Simulation summary

r2SCAN+rVV10 predicts that interstitial F at the coincidence interface of B20 CoSi(001) with two sheets of graphene (energetically most stable site, solute density 1 per 0.77 nm², commensurate at 4:15 surface cells, rotated through 15°, graphene lattice strained by 0.8% and -3%) (remark: an idealized interface, with no sites tried inside the graphene; r2SCAN probably overstates its magnetism; may not be fully relaxed; the host has moments that may be an artifact; the interface was relaxed in a higher electronic state) has a shortest F-Si distance from the solute of 1.66 Å, a shortest F-Co distance from the solute of 2.10 Å, a Bader charge of the F solute of -0.90 e, a Hirshfeld magnetic moment of the F solute of 0.03 μB and a Voronoi volume of the F solute of 14.8 Å³.